- W(110) (clean surface), reaction SiMe2(C2H4CF3)(NMe2) → SiC6H13NF3* + CH3* (SiMe2(C2H4CF3)(NMe2) = (dimethylamino)dimethyl(3,3,3-trifluoropropyl)silane), lateral cell area 1.13 nm², under 10 Pa of gas: transition-state theory on optB88-vdW//r²SCAN+rVV10 (remark: r2SCAN+rVV10 missed its lab check on sticking probabilities; with estimated vibrations) base-10 logarithm of the unimolecular rate constant from the adsorbed state in s⁻¹ at 250 °C 2.8
- the reaction SiI3OC(CH3)(CHC(CH3)(O))* → acac* + SiI3* on Si-terminated PtSi(011) (axes b < a < c), acac: acetylacetonate: harmonic transition-state theory on optB88-vdW//rev-vdW-DF2 (remark: the same calculation in rev-vdW-DF2 missed its lab check on barriers; a pose with a barely broken bond is lower; only an estimate, as no saddle converged) log10 of the reverse rate constant in s⁻¹ at 300 °C, per site at unit coverages 0.3
- perovskite SrHfO3, (111) film at +2% biaxial strain, space group P21/c, pseudocubic axes a ≤ b ≤ c, single domain at 0 K and fixed strain: DFT-PBEsol (remark: not checked against measurements) lowest principal static dielectric constant 29.3, second-largest principal static dielectric constant 35.3, largest eigenvalue of the static dielectric tensor 38.2
- m-hafnium oxide, Hf-site Tc, N↑ − N↓ equivalent to 3 μB at q = 0 and 2 μB at q = -1: DD-r²SCAN (remark: such barriers missed their lab check, and real ones can be far lower) nonradiative electron capture barrier in the Marcus approximation, charge state 0 before capture 0.46 eV
- tetragonal (P42/nmc) ZrO2 with Ga on 6.25% of the cation sites, Sc on 6.25% of the cation sites and compensating vacancies on 3.12% of the O sites, stress-free, one quasi-random Zr28Ga2Sc2O62 cell: DFT-HSE06 (remark: not checked against measurements) calculated band gap (counting any defect levels) 5.50 eV
- gallium nitride, Ga-site Mg, q = 0, S = 1/2, approximately C1 symmetry: r²SCAN on HSE06 geometries (remark: may not be the lowest state of this charge; the cell is far too small for this state) spin population summed over all Ga atoms -0.05 electrons, spin population summed over all Mg atoms 0.00 electrons, spin population summed over all N atoms 1.04 electrons
- isolated neutral Sc–Y diatomic system, lowest-energy state found, with respect to the isolated atoms: scalar-relativistic Hartree-Fock (remark: not checked against measurements) pair potential V(r) at r = 2 Å 4.130 eV, pair potential V(r) at r = 2.2 Å 2.388 eV, pair potential V(r) at r = 2.4 Å 1.008 eV
- interstitial O in amorphous Ga-Zn oxide (Ga:Zn = 1:5), at a site where it rests at charge 0 as a peroxide ion, with O bonded to Ga at 1.93 Å, Zn at 2.03 Å, Zn at 2.18 Å, and O bonded to Zn at 2.07 Å, Ga at 2.25 Å, Fermi level at the conduction band minimum, against ½O2: HSE06 (relaxed in HSE06) (remark: a learned potential made the glass; not checked against measurements, and a related check on crystals missed; one site in one model) ΔEf (charge 0) 1.12 eV, ΔEf (charge -1) -0.09 eV, ΔEf (charge -2) -1.35 eV
- ZnTe (F-43m), interstitial N: r²SCAN+rVV10 (remark: the spin is unsure; a lower state may be missing) no. of unpaired electrons for defect charge 0 1, no. of unpaired electrons for defect charge -1 0.0, no. of unpaired electrons for defect charge -3 0.0, local magnetic moment on the N atom in charge state 0, within its PAW sphere 0.46 μB
- magnesium replacing aluminum paired with a vacancy of nitrogen at the 180-degree domain wall on (101̄0) in wurtzite AlN, IDB* zigzag wall, q = +2, defect sites (0.333, 0.667, 0) and (0.333, 0.667, -0.5) in the paraelectric reference cell, 93 Å² of wall per defect, wall kept planar as it moves: LDA on r²SCAN+rVV10 geometries (remark: not checked against measurements) pristine-wall migration barrier for the same area of wall 2.976 eV
- nitrogen incorporated in place of oxygen in an amorphous In-Ga-O network (In-to-Ga ratio of 1 to 1), mean across 3 sites, local environment of the replaced O: 2 × In + 1 × Ga: DFT-HSE06 (remark: a learned potential made the glass; not checked against measurements, and a related check on crystals missed) (+1/-1) charge transition level above the VBM 1.64 eV
- rock salt AlN with Ca on 8.33% of the cation sites and Ti on 8.33% of the cation sites, stress-free, one quasi-random Al40Ca4Ti4N48 cell: DFT (LDA) (remark: the same calculation in r2SCAN+rVV10 missed its lab check) E − Ewz 144.8 meV per formula unit